Simulation summary

Pd transport along the (11-22)/[1-100] symmetric tilt grain boundary in hexagonal close-packed Ru
functional: RPBE
remark: the same calculation in r2SCAN missed its lab check
substitutional Pd energy relative to the most stable Pd site there: 0.00 eV
energy of the Pd–vacancy complex on Ru sites above the most stable Pd configuration there: 1.91 eV

layered hexagonal (held flat) AlN with Be on 18.8% of the cation sites and compensating vacancies on 6.25% of the N sites, stress-free, one quasi-random Al39Be9N45 cell
functional: HSE06 on r2SCAN+rVV10 geometries
remark: not checked against measurements
ΔE vs. wurtzite (B4): 178.7 meV per formula unit

Mo2C (Pbcn), Mn migration by the vacancy mechanism, on Mo's site, paired with a vacancy of Mo, axes a < c < b
functional: DFT-r2SCAN
Bader charge on Mn at the saddle point: 0.84 e
local magnetic moment on Mn in the transition state: 3.21 Bohr magnetons
saddle-point relaxation volume: -3.7 Å3
shortest Mn-C interatomic distance at the saddle point: 2.03 Å

the reaction Sc(acac)3* → Sc(CH3C(O)CHC(CH2)O)(acac)2* + H* on Al/Sc-terminated Al3Sc(111) precovered with 15.3 Al per nm², 2.03 nm² cell, acac: acetylacetonate
functional: r2SCAN+rVV10//rev-vdW-DF2
remark: the same calculation in rev-vdW-DF2 missed its lab check on clean surfaces' barriers; the surface itself rearranges; the layer rearranges into a higher form than its reference, and a lower one may exist
transition-state energy relative to the gas-phase reactant: -0.94 eV